First-principles data

* Cl at the Σ3 (112)[1-10] symmetric tilt grain boundary in fcc Ir, substituting on the most compressed Ir site, one solute atom per 0.72 nm²: r2SCAN (remark: this method missed its lab check) segregation energy from a substitutional site in bulk Ir (negative if bound) -0.25 eV
* Co at the Ir(111)/TiN(111) coincidence interface with Ti-terminated TiN, substituting on the most open Ir site, one solute atom per 1.02 nm², matched at 16:13 surface cells, rotated by 13.9°, TiN strained by 0.8% and 0.8%: r2SCAN (remark: not checked against measurements; an idealized interface, with no sites tried inside the TiN) segregation energy from a substitutional site in bulk Ir (negative if bound) 0.36 eV